First-principles data

| Crystal | Space group | Case | Theory | Result |
|---|---|---|---|---|
| Fe₁₃Ga₃ | Amm2 | - | r2SCAN | largest atomic moment 2.79 μB; magnetisation 2.03 T; size of the spin polarisation at Fermi level 43 %; lead of parallel spins over the best other order 108 meV per magnetic atom |
| D022 niobium trialuminide | I4/mmm | (110) facet | r2SCAN+rVV10 | surface energy 2.3 J/m2 |
| K₂₄Ag₇MgF₄₈ | P-1 | - | r2SCAN | density 3.33 g/cm³; energy above competing phases 1 meV/atom; cohesive energy 3.49 eV/atom; states at Fermi level 0.25 per eV per atom |
| Hf4ZnIn10Al | P4mm | - | r2SCAN+rVV10 | net magnetic moment 0.0 μB/atom |
| GdAlF6 | Fm-3m | - | r2SCAN | density 3.81 g/cm³; energy above competing phases 63 meV/atom; cohesive energy 5.67 eV/atom |
| NaAuGe | Imm2 | neutral V_Na, Na-rich | r2SCAN | formation energy 1.7 eV |
| IrPdB | Fdd2 | - | r2SCAN | computed band gap 0.0 eV |
| Hf₅Ge₃ | P6₃/mcm | (10-10) facet | r2SCAN | work function 4.4 eV |
| La₂AuSi₃ | Fmmm | (110) facet | r2SCAN | surface energy 1.1 J/m2 |
| FeB-type zirconium monogermanide | - | - | r2SCAN | mean energy of a set of vacancies 2.00 eV |
| Zr2Ni2GaSb | I-42d | - | r2SCAN+rVV10 | volume 18 Å³/atom |
| Cs24Pr7LuO24 | Cm | - | r2SCAN0 | density 5.00 g/cm³; energy above competing phases 68 meV/atom |
| GaGe₂Sb | I-42d | - | r2SCAN+rVV10 | shear modulus 40 GPa; Young's modulus 98 GPa |
| PrZnGeO | P4/nmm | - | r2SCAN | density 6.44 g/cm³; states at Fermi level 0.355 per eV per atom |
| Pd₃Pt₄Al | I4/mmm | - | r2SCAN+rVV10 | shear modulus 71 GPa; Young's modulus 194 GPa |
| In2SbP | I-42d | (110) surface | HSE06, as a correction to r2SCAN+rVV10 | ionisation energy by HSE06 at the most stable face 5.10 eV; electron affinity by HSE06 4.11 eV |